First-principles data

Crystal	System	Method	Remark	Infrared intensity (per cell, field normal to the surface) [km/mol]
α-cristobalite SiO2(101) slab bearing 4.9 single silanols (≡Si-OH) per square nanometer of surface	band of the scissor of CH2 bonded to two C (one mode per cell) at the reacting site after the step O-H* + SiMe3(NC4H8) → O-SiMe2(NC4H8)* + CH4, 1.6 nm² supercell	PBEsol	not checked against measurements; the product may have lower forms	0.1